Calculated properties

[optB88-vdW] titanium tantalum carbide (TiTaC2) (I41/amd), N_C center, 1 in 16: density of states within about 0.4 eV of the Fermi level = 0.293 states/eV per atom
[DFT (PBEsol)] Sc4C2SSe (Amm2): density of states within about 0.4 eV of the Fermi level = 0.120 states/eV per atom